First-principles data

Calculations on an In atom (with a share of the trapped electrons; neighbours O at 2.11, 2.16, 2.31 and 2.48 Å; nearest metal Ga at 2.65 Å; 1.61 Å from the defect) at an O vacancy holding one H (charge -1; as H on metal; the missing O was bonded to 2 In and 1 Ga; nearest metals In at 1.6 Å, Ga at 1.8 Å, In at 2.2 Å, In at 3.5 Å and In at 3.5 Å) in amorphous In-Ga oxide (In:Ga = 2:1) with r2SCAN (remark: a learned potential made the glass; it may ionize in a larger cell; metals trap two of the electrons, and in HSE06 such forms are almost never as stable as charge +1) yield a change in s-orbital occupation in the atomic sphere relative to the same atom in the defect-free structure of 0.15.